We ran r2SCAN on hexagonal ScBeSi (space group P-6m2) (spin-orbit: if heavy) and found that its phonon-limited resistivity at 300 K along the best direction in r2SCAN, with any correction for spin-orbit coupling is 11.81 μΩ cm, its ratio of the highest to the lowest resistivity by direction in r2SCAN, with any correction for spin-orbit coupling is 1.45, its phonon-limited resistivity at 77 K by Ziman's formula in r2SCAN, with any correction for spin-orbit coupling is 0.82 μΩ cm, its rise of the phonon-limited resistivity with temperature at 300 K in r2SCAN, with any correction for spin-orbit coupling is 0.431 % per K, its Drude lifetime of the electrons at 300 K in r2SCAN, with any correction for spin-orbit coupling is 15.9 fs and its plasma energy in r2SCAN, with any correction for spin-orbit coupling is 4.84 eV.

When monoclinic Sc3S4 (space group C2/m) (spin-orbit: if heavy) is calculated with r2SCAN, the phonon-limited resistivity at 300 K along the best direction in r2SCAN, with any correction for spin-orbit coupling is 27.81 μΩ cm, the ratio of the highest to the lowest resistivity by direction in r2SCAN, with any correction for spin-orbit coupling is 1.55, the phonon-limited resistivity at 77 K by Ziman's formula in r2SCAN, with any correction for spin-orbit coupling is 3.38 μΩ cm, the rise of the phonon-limited resistivity with temperature at 300 K in r2SCAN, with any correction for spin-orbit coupling is 0.393 % per K, the Drude lifetime of the electrons at 300 K in r2SCAN, with any correction for spin-orbit coupling is 14.0 fs and the plasma energy in r2SCAN is 3.22 eV.

When rhombohedral Mg2Cu2Be15 (space group R-3m) (spin-orbit: if heavy) is calculated with r2SCAN, the phonon-limited resistivity at 300 K along the best direction in r2SCAN, with any correction for spin-orbit coupling is 15.74 μΩ cm, the ratio of the highest to the lowest resistivity by direction in r2SCAN, with any correction for spin-orbit coupling is 2.04, the phonon-limited resistivity at 77 K by Ziman's formula in r2SCAN, with any correction for spin-orbit coupling is 1.13 μΩ cm, the rise of the phonon-limited resistivity with temperature at 300 K is 0.510 % per K, the Drude lifetime of the electrons at 300 K in r2SCAN, with any correction for spin-orbit coupling is 10.3 fs and the plasma energy in r2SCAN, with any correction for spin-orbit coupling is 4.46 eV.

When rhombohedral Li3Pd4Be16Al (space group R3m) is calculated with r2SCAN, the phonon-limited resistivity at 300 K along the best direction in r2SCAN, with any correction for spin-orbit coupling is 17.55 μΩ cm.

We ran r2SCAN on nickeline (NiAs) (spin-orbit: if heavy) and found that its phonon-limited resistivity at 300 K along the best direction in r2SCAN, with any correction for spin-orbit coupling is 14.54 μΩ cm, its ratio of the highest to the lowest resistivity by direction in r2SCAN, with any correction for spin-orbit coupling is 1.03, its phonon-limited resistivity at 77 K by Ziman's formula in r2SCAN, with any correction for spin-orbit coupling is 2.67 μΩ cm, its rise of the phonon-limited resistivity with temperature at 300 K in r2SCAN, with any correction for spin-orbit coupling is 0.354 % per K, its Drude lifetime of the electrons at 300 K in r2SCAN, with any correction for spin-orbit coupling is 7.6 fs and its plasma energy in r2SCAN, with any correction for spin-orbit coupling is 6.64 eV.

When cubic Fe4Co4BeAl3Si4 (space group P-43m) (spin-orbit: if heavy) is calculated with r2SCAN, the phonon-limited resistivity at 300 K along the best direction in r2SCAN, with any correction for spin-orbit coupling is 2.95 μΩ cm, the ratio of the highest to the lowest resistivity by direction in r2SCAN, with any correction for spin-orbit coupling is 1.00, the phonon-limited resistivity at 77 K by Ziman's formula in r2SCAN, with any correction for spin-orbit coupling is 0.18 μΩ cm, the rise of the phonon-limited resistivity with temperature at 300 K in r2SCAN, with any correction for spin-orbit coupling is 0.457 % per K, the Drude lifetime of the electrons at 300 K in r2SCAN, with any correction for spin-orbit coupling is 122.5 fs and the plasma energy in r2SCAN, with any correction for spin-orbit coupling is 3.68 eV.

We ran r2SCAN on Ti4ZnC3 (space group P63/mmc) (spin-orbit: if heavy) and found that its phonon-limited resistivity at 300 K along the best direction in r2SCAN, with any correction for spin-orbit coupling is 17.63 μΩ cm, its ratio of the highest to the lowest resistivity by direction in r2SCAN, with any correction for spin-orbit coupling is 3.90, its phonon-limited resistivity at 77 K by Ziman's formula in r2SCAN, with any correction for spin-orbit coupling is 3.62 μΩ cm, its rise of the phonon-limited resistivity with temperature at 300 K in r2SCAN, with any correction for spin-orbit coupling is 0.403 % per K, its Drude lifetime of the electrons at 300 K in r2SCAN, with any correction for spin-orbit coupling is 19.8 fs and its plasma energy in r2SCAN, with any correction for spin-orbit coupling is 3.25 eV.

When Sc7B8O3 (space group R-3m) (spin-orbit: if heavy) is calculated with r2SCAN, the phonon-limited resistivity at 300 K along the best direction in r2SCAN, with any correction for spin-orbit coupling is 25.67 μΩ cm, the ratio of the highest to the lowest resistivity by direction in r2SCAN, with any correction for spin-orbit coupling is 1.28, the phonon-limited resistivity at 77 K by Ziman's formula in r2SCAN, with any correction for spin-orbit coupling is 0.82 μΩ cm, the rise of the phonon-limited resistivity with temperature at 300 K is 0.508 % per K, the Drude lifetime of the electrons at 300 K in r2SCAN, with any correction for spin-orbit coupling is 16.3 fs and the plasma energy in r2SCAN, with any correction for spin-orbit coupling is 3.29 eV.

We ran r2SCAN on rhombohedral Sc2Zr5B12N (space group R-3m) (spin-orbit: if heavy) and found that its phonon-limited resistivity at 300 K along the best direction in r2SCAN, with any correction for spin-orbit coupling is 12.72 μΩ cm, its ratio of the highest to the lowest resistivity by direction in r2SCAN, with any correction for spin-orbit coupling is 2.94, its phonon-limited resistivity at 77 K by Ziman's formula in r2SCAN, with any correction for spin-orbit coupling is 0.61 μΩ cm, its rise of the phonon-limited resistivity with temperature at 300 K in r2SCAN, with any correction for spin-orbit coupling is 0.529 % per K, its Drude lifetime of the electrons at 300 K is 35.5 fs and its plasma energy in r2SCAN is 2.91 eV.

When Y2AsSe (space group R-3m) (spin-orbit: if heavy) is calculated with r2SCAN, the phonon-limited resistivity at 300 K along the best direction in r2SCAN, with any correction for spin-orbit coupling is 17.46 μΩ cm, the ratio of the highest to the lowest resistivity by direction in r2SCAN, with any correction for spin-orbit coupling is 1.15, the phonon-limited resistivity at 77 K by Ziman's formula in r2SCAN, with any correction for spin-orbit coupling is 2.82 μΩ cm, the rise of the phonon-limited resistivity with temperature at 300 K in r2SCAN, with any correction for spin-orbit coupling is 0.360 % per K, the Drude lifetime of the electrons at 300 K in r2SCAN, with any correction for spin-orbit coupling is 11.5 fs and the plasma energy in r2SCAN, with any correction for spin-orbit coupling is 4.83 eV.

When hexagonal MgNi6As4 (space group P-6m2) is calculated with r2SCAN, the phonon-limited resistivity at 300 K along the best direction in r2SCAN, with any correction for spin-orbit coupling is 24.02 μΩ cm.

When Sc3B4O (space group Imm2) is calculated with r2SCAN, the phonon-limited resistivity at 300 K along the best direction in r2SCAN, with any correction for spin-orbit coupling is 12.64 μΩ cm.